First-principles data

* layered hexagonal (held flat) GaN with La on 16.7% of the cation sites, clamped to the wurtzite phase's (0001) plane at +1% biaxial strain, one quasi-random Ga40La8N48 cell: DFT (LDA) (remark: the same calculation in HSE06 missed its lab check) calculated band gap (counting any defect levels) 1.13 eV
* tetragonal (P42/nmc) ZrO2 with Ge on 6.25% of the cation sites, clamped to the polar phase's (001) plane at +2% biaxial strain, in its own lowest orientation, one quasi-random Zr30Ge2O64 cell: r2SCAN+rVV10 (remark: not checked against measurements; the tetragonal cell is distorted, and is tetragonal only on average) calculated band gap (counting any defect levels) 4.57 eV
* Sr2TiO4:K,Ta (RP structure, 2 K_Sr and 2 Ta_Ti per 4 f.u.), lowest-energy configuration in the search, zero-stress geometry, symmetry P4mm: HSE06 on r2SCAN+rVV10 geometries (remark: not checked against measurements) calculated band gap 3.09 eV
* Y-doped rocksalt GaN with 4.17% of the cation sites substituted, fully relaxed Ga46Y2N48 supercell, one special quasi-random structure: DFT (LDA) (remark: the same calculation in HSE06 missed its lab check) calculated band gap (counting any defect levels) 0.47 eV
* 8-formula-unit SrTiO3 perovskite supercell with 6 Zr substituted for Ti, single stress-free SQS cell, P21: r2SCAN+rVV10 (remark: not checked against measurements) calculated band gap 3.43 eV
* Pca2₁ Hf0.5Zr0.5O2 with 3.12% Mg on cation sites, compensated by vacancies on 1.56% of O sites, (001) film, biaxial strain ε = -1%, one Zr16Hf15MgO63 quasirandom cell, lowest-lying unconstrained +P to −P path found, 32 f.u.: HSE06 on r2SCAN+rVV10 geometries calculated band gap (at the transition state) 5.38 eV
* w-GaP with a 180° domain wall on (10-10), IDB* (zigzag) inversion domain wall, biaxial strain +3% normal to the polar axis: r2SCAN+rVV10 (remark: not checked against measurements; small changes of the gap are unreliable) calculated band gap (of a single domain, on the supercell's k-mesh) 1.16 eV, calculated band gap (with the walls, on the supercell's k-mesh) 1.11 eV, valence band edge relative to the single-domain value 0.05 eV, ΔE_CBM (vs. single domain) 0.00 eV
* orthorhombic Pca2_1 ZrO2 with La and Ce on 6.25% and 3.12% of the cation sites and compensating V_O on 1.56% of the O sites, all stresses relaxed to zero, one SQS model Zr29La2CeO63, homogeneous (not domain-wall) switching with polar and spacer layers swapped: HSE06 on r2SCAN+rVV10 geometries calculated band gap (at the transition state) 4.08 eV
* 3-layer stack of WSi2N4 in AbBcBbA BcCaCcB CaAbAaC stacking, stacking listed bottom to top, anions in uppercase: rev-vdW-DF2 with spin-orbit coupling (remark: not checked against measurements) calculated band gap 1.76 eV
* a (110) superlattice of rutile TiO2 and HfO2, 2 and 1 cation planes in turn, stress-free, space group P-1: DD-PBE0 on r2SCAN+rVV10 geometries (remark: not checked against measurements; the rutile cell can't hold a distortion that may lower it) calculated band gap 3.71 eV
* a parallel bilayer of PtSe2 on HfSe2 in AbC AbC stacking, sites lettered from the bottom, anions in capitals, strained to a common lattice: r2SCAN+rVV10 (remark: not checked against measurements) calculated band gap 0.78 eV
* perovskite-phase SrTiO3 with Sc occupying 1 of the Ti sites and F occupying 1 of the O sites in 8 formula units, energetically most favorable arrangement found, stress-free monoclinic cell (Cm): HSE06 on r2SCAN+rVV10 geometries (remark: not checked against measurements) calculated band gap 3.46 eV
* layered hexagonal (held flat) Al0.75Sc0.25N with Be on 6.25% of the cation sites and compensating vacancies on 2.08% of the N sites, stress-free, one quasi-random Al33Sc12Be3N47 cell: DFT-r2SCAN (remark: the same calculation in HSE06 missed its lab check) calculated band gap (counting any defect levels) 1.52 eV
* polar orthorhombic (Pca21) Hf0.5Zr0.5O2 with Y on 6.25% of the cation sites and compensating vacancies on 1.56% of the O sites, (111) film at -1% biaxial strain, one quasi-random Hf15Zr15Y2O63 cell: DFT (LDA) (remark: not checked against measurements) calculated band gap (counting any defect levels) 3.34 eV
* orthorhombic Pca2_1 ZrO2 with Ga and Sc on 3.12% and 3.12% of the cation sites and compensating V_O on 1.56% of the O sites, fully relaxed, one Zr30GaScO63 SQS, uniform shift-across (SA) switching path through Pbcm, O passing through the cation planes: HSE06 on r2SCAN+rVV10 geometries calculated band gap (at the transition state) 4.96 eV
* NaCl-type AlN with 16.7% Zn and 16.7% Zr substitution on the cation sublattice, fully relaxed Al32Zn8Zr8N48 supercell, one special quasi-random structure: DFT-r2SCAN (remark: the same calculation in HSE06 missed its lab check) calculated band gap (counting any defect levels) 1.68 eV
* Er-doped m-ZrO2 (P21/c), 12.5 cat% Er, with 3.12% compensating O vacancies, fully relaxed Zr28Er4O62 supercell, one special quasi-random structure: DFT-r2SCAN (remark: not checked against measurements; 4f levels left out) calculated band gap (counting any defect levels) 3.98 eV
* polar orthorhombic (Pca21) ZrO2 with Al on 6.25% of the cation sites, Ge on 3.12% of the cation sites and compensating vacancies on 1.56% of the O sites, stress-free, one quasi-random Zr29Al2GeO63 cell: DFT-r2SCAN (remark: not checked against measurements; the polar phase is strongly distorted) calculated band gap (counting any defect levels) 4.10 eV
* Ce-doped monoclinic HfO2 (P21/c) with 3.12% of cation sites substituted, fully relaxed Hf31CeO64 supercell, one special quasi-random structure: DFT-PBEsol (remark: not checked against measurements) calculated band gap (counting any defect levels) 2.18 eV
* zinc-blende Al0.75Sc0.25N co-doped with 4.17% Mg on the cation sublattice and 4.17% O on the anion sublattice, fully relaxed Al34Sc12Mg2N46O2 supercell, one special quasi-random structure: DFT-r2SCAN (remark: the same calculation in HSE06 missed its lab check) calculated band gap (counting any defect levels) 3.15 eV
* rock salt Al0.75Sc0.25N with Ca on 12.5% of the cation sites and compensating vacancies on 4.17% of the N sites, stress-free, one quasi-random Al30Sc12Ca6N46 cell: HSE06 on r2SCAN+rVV10 geometries (remark: this method missed its lab check) calculated band gap (counting any defect levels) 2.03 eV
* Sn-doped monoclinic ZrO2 (P21/c) with 12.5% of cation sites substituted, fully relaxed Zr28Sn4O64 supercell, one special quasi-random structure: DFT-HSE06 (remark: not checked against measurements) calculated band gap (counting any defect levels) 5.13 eV
* the 180° domain wall on (31-40) in wurtzite GaN, an IDB* with a kink every 3½ cells, whose step moves those kinks, at +4% biaxial strain across the polar axis: HSE06 on r2SCAN+rVV10 geometries (remark: not checked against measurements; small changes of the gap are unreliable) calculated band gap (of a single domain, on the supercell's k-mesh) 2.65 eV, calculated band gap (with the walls, on the supercell's k-mesh) 2.62 eV, valence band edge relative to the single-domain value 0.03 eV, ΔE_CBM (vs. single domain) 0.00 eV
* wurtzite-structure GaN with 33.3% of its cation sites occupied by Gd, (0001) film, biaxial strain ε = +1%, one quasi-random cation arrangement in a Ga32Gd16N48 cell: DFT (LDA) (remark: the same calculation in HSE06 missed its lab check; 4f levels left out) calculated band gap (counting any defect levels) 1.79 eV
* polar orthorhombic (Pca21) HfO2 with La on 6.25% of the cation sites, Gd on 6.25% of the cation sites and compensating vacancies on 3.12% of the O sites, stress-free, one quasi-random Hf28La2Gd2O62 cell, uniform polarization reversal through the tetragonal structure: HSE06 on r2SCAN+rVV10 geometries (remark: includes an atom's hop to another site; 4f levels left out) calculated band gap (at the transition state) 5.51 eV
* Sr-doped rocksalt ZnO with 4.17% of the cation sites substituted, fully relaxed Zn46Sr2O48 supercell, one special quasi-random structure: HSE06 on r2SCAN+rVV10 geometries (remark: this method missed its lab check) calculated band gap (counting any defect levels) 2.83 eV
* Gd,Sc-codoped m-Hf0.5Zr0.5O2 (P21/c), 6.25% Gd and 6.25% Sc per cation site, compensating V_O on 3.12% of O sites, fully relaxed Hf14Zr14Gd2Sc2O62 supercell, one special quasi-random structure: HSE06 on r2SCAN+rVV10 geometries (remark: not checked against measurements; 4f levels left out) calculated band gap (counting any defect levels) 5.20 eV
* Pca2₁ HfO2 with 6.25% Sc on cation sites, compensated by vacancies on 1.56% of O sites, (111) film, biaxial strain ε = +1%, one quasi-random cation arrangement in a Hf30Sc2O63 cell: DFT (LDA) (remark: not checked against measurements) calculated band gap (counting any defect levels) 3.50 eV
* Ta,N-codoped polar orthorhombic ZrO2 (Pca2₁) with Ta on 3.12% of cation sites and N on 1.56% of anion sites, fully relaxed Zr31TaO63N supercell, one special quasi-random structure: DFT-HSE06 (remark: not checked against measurements) calculated band gap (counting any defect levels) 4.98 eV
* w-AlN:In with In at 8.33% of cation sites, located in every other (0001) cation plane, variable-cell relaxation to zero stress, Al44In4N48 supercell: DFT-HSE06 (remark: this method missed its lab check) calculated band gap (counting any defect levels) 4.75 eV
* Mg/Si co-substituted wurtzite AlN with cation-site fractions of 4.17% Mg and 4.17% Si, zero stress, single Al44Mg2Si2N48 SQS, homogeneous polarization switching via the nonpolar h-BN-like phase: HSE06 on r2SCAN+rVV10 geometries calculated band gap (at the transition state) 4.48 eV
* 180° ferroelectric domain wall parallel to (100) in the polar orthorhombic (Pca2_1) phase of HfO2, tetragonal motif and polar-layer registry both preserved, strains ε_aa = 0% and ε_bb = +1.5% transverse to the polarization: r2SCAN+rVV10 (remark: not checked against measurements) calculated band gap (of a single domain, on the supercell's k-mesh) 4.96 eV, calculated band gap (with the walls, on the supercell's k-mesh) 4.78 eV, valence band edge relative to the single-domain value 0.05 eV, ΔE_CBM (vs. single domain) -0.13 eV